Simulation summary

compound, theory, remark, segregation energy relative to the same defect in bulk TiN (negative = favourable) [eV]
diffusion of the N vacancy along the Σ3 (112)[1-10] symmetric tilt grain boundary in rock-salt TiN, RPBE, not checked against measurements, -0.35